{"compound": "rhombohedral Y8Sn3GeTe4", "space_group": "#166", "method": "r²SCAN+rVV10", "E_f [eV/atom]": -1.32}
{"compound": "CdZnSe2", "space_group": "I-42d", "method": "r²SCAN+rVV10", "electron effective mass m* [m_0]": 0.12}
{"compound": "rhombohedral Ba3LaBiS6", "space_group": "#167", "method": "r²SCAN+rVV10", "m_h* (ab plane) [m_0]": 2.1, "hole eff. mass (c direction) [m_0]": 0.84}
{"compound": "V2OF5", "space_group": "Pc", "method": "r²SCAN+U", "V/N [Å³/atom]": 12.5}
{"compound": "trigonal MgAg2ZnIn", "space_group": "#156", "method": "r2SCAN", "E_f [eV/atom]": -0.09}
{"compound": "trigonal CoGeRuO6", "space_group": "#163", "method": "r²SCAN+U", "number of 3d electrons per cobalt atom in filled states": 7.1, "mean energy of the filled cobalt 3d states measured from the Fermi level [eV]": -3.01, "number of 4s electrons per germanium atom in filled states": 0.6, "mean energy of the filled germanium 4s states measured from the Fermi level [eV]": -7.87, "number of 4p electrons per germanium atom in filled states": 0.8, "mean energy of the filled germanium 4p states measured from the Fermi level [eV]": -5.43}
{"compound": "orthorhombic Sr2SnSe3", "space_group": "#71", "method": "r²SCAN+rVV10", "pressure coefficient of the band gap dE_g/dP [meV/GPa]": -35.4, "calculated band-gap deformation potential dE_g/d ln V [eV]": 1.74, "calculated rate of change of the minimum vertical gap with the natural logarithm of volume [eV]": 1.18, "bulk modulus −V(∂P/∂V) [GPa]": 49.2}
{"compound": "TiPt", "space_group": "P21/m", "method": "r2SCAN", "free-carrier plasma frequency [eV]": 3.86, "rms Fermi velocity ⟨v_F²⟩^(1/2) [×10⁵ m/s]": 3.79, "resistivity–mean free path product (ρλ) [×10⁻¹⁶ Ω m²]": 13.5, "ħω_p,min [eV]": 3.20, "highest plasma frequency ω_p in any direction [eV]": 4.68, "product of bulk resistivity and mean free path (ρ_0λ) along the optimal axis [×10⁻¹⁶ Ω m²]": 9.43}
{"compound": "monoclinic Ag4SF3", "space_group": "#13", "method": "r2SCAN", "width of the photon-energy range with hyperbolic dispersion [eV]": 0.39, "interband ε_2 averaged over 800–2500 nm": 7.6}
{"compound": "monoclinic C2H4AgN3S2", "space_group": "#14", "method": "r²SCAN+rVV10", "number of 4d electrons per silver atom in filled states": 9.9, "centre of gravity of the occupied Ag 4d states with respect to the top of the valence band [eV]": -3.03, "number of 2p electrons per carbon atom in filled states": 2.0, "centre of gravity of the occupied C 2p states with respect to the top of the valence band [eV]": -5.51, "number of 2p electrons per nitrogen atom in filled states": 3.9, "centre of gravity of the occupied N 2p states with respect to the top of the valence band [eV]": -5.51}
{"compound": "CuAuSeS3", "space_group": "P21/m", "method": "HSE06", "calculated energy gap [eV]": 1.00}
{"compound": "tetragonal TiPd12Bi3", "space_group": "#123", "method": "r2SCAN", "Im ε_inter at ħω = 3 eV": 16, "Im ε_inter at ħω = 5 eV": 7.2}
{"compound": "orthorhombic SrCo2Fe(PO4)3", "space_group": "#74", "method": "r²SCAN+U shifted to the HSE06 gap", "long-wavelength index of refraction": 1.77, "ion-clamped dielectric constant": 3.14, "real part of the complex refractive index at 589 nm": 1.82, "double refraction at long wavelengths": 0.023, "birefringence at a wavelength of 589 nm": 0.048, "threshold energy for direct absorption of 1 per micrometer [eV]": 3.03}
{"compound": "rhombohedral Sc4Co2Au", "space_group": "#166", "method": "r2SCAN", "bulk modulus [GPa]": 83}
{"compound": "rhombohedral AgCuF6", "space_group": "#148", "method": "r2SCAN", "Ag-site V_zz [×10²¹ V/m²]": -0.74, "asymmetry parameter of the electric field gradient at Ag": 0.00, "Cu-site V_zz [×10²¹ V/m²]": -0.45, "asymmetry parameter of the electric field gradient at Cu": 0.00, "Cu quadrupolar coupling constant C_Q (absolute value) [MHz]": 2.40, "highest Cu NQR frequency [MHz]": 1.20}
{"compound": "monoclinic BaGeRuO5", "space_group": "#15", "method": "r2SCAN", "m_e* (DOS) [m_0]": 1.6, "effective density of states at the conduction band edge at room temperature [per cm³]": 5.3e+19, "energy separation to the next conduction band of the same spin [eV]": 0.00, "hole effective mass [m_0]": 3.6, "valence-band density-of-states effective mass [m_0]": 4.3, "valence band effective density of states N_v at room temperature [per cm³]": 2.2e+20}
{"compound": "Y2Br2F", "space_group": "C2/m", "method": "r²SCAN+rVV10", "calculated energy gap [eV]": 0.72}
{"compound": "BaLaS2", "space_group": "P63/mmc", "method": "r²SCAN+rVV10", "Fermi-level DOS projected onto Ba 5d orbitals (per eV per Ba atom)": 0.59, "Fermi-level DOS projected onto La 5d orbitals (per eV per La atom)": 0.91, "Fermi-level DOS projected onto La 4f orbitals (per eV per La atom)": 0.14, "Fermi-level DOS projected onto S 3p orbitals (per eV per S atom)": 0.056}
{"compound": "Cu2CdSnS4", "space_group": "Pmn21", "method": "r2SCAN", "V/N [Å³/atom]": 21.2}
{"compound": "C5NCl5", "space_group": "Pc", "method": "HSE06", "calculated E_g (direct) [eV]": 4.34, "calculated E_g^SOC [eV]": 4.34}
{"compound": "Sr2Ag6In", "space_group": "P-3m1", "method": "r2SCAN", "elastic constant C11 [GPa]": 75.2, "elastic constant C12 [GPa]": 42.6, "elastic constant C13 [GPa]": 54.2, "elastic constant C33 [GPa]": 75.0, "elastic constant C44 [GPa]": 18.4, "elastic constant C14 [GPa]": 9.3}
{"compound": "Cu2Sn3", "space_group": "R-3c", "method": "r2SCAN", "nearest-neighbour Cu–Cu distance [Å]": 2.50, "shortest Cu–Sn distance [Å]": 2.60}
{"compound": "orthorhombic Mn2O3F", "space_group": "#38", "method": "r²SCAN+U", "magnetic moment [μB/atom]": 1.17}
{"compound": "monoclinic Cs2Mg3Br8", "space_group": "#12", "method": "r²SCAN+rVV10 shifted to the HSE06 gap", "threshold energy for direct absorption of 1 per micrometer [eV]": 5.13, "calculated absorption onset energy minus bandgap [eV]": 0.14, "threshold energy for direct absorption of 10 per micrometer [eV]": 6.49, "direct contribution to the absorption coefficient at 589 nm [per μm]": 0.00, "ideal PCE at 0.5 μm absorber thickness (direct transitions only) [%]": 0.0}